When orthorhombic NbTi₃C₄ (#47) is calculated with GGA-PBE, the average DOS within approximately ±0.4 eV of the Fermi level is 0.259 states/eV per atom.